γ-Ca2SiO4 (space group Pnma) by r2SCAN meta-GGA => calculated band-gap energy 4.80 eV
V2FeIr (space group P4/mmm) by r2SCAN meta-GGA => calculated band-gap energy 0.00 eV
Cu2Bi (space group Fm-3m, #225) by r2SCAN+rVV10 => calculated band-gap energy 0.00 eV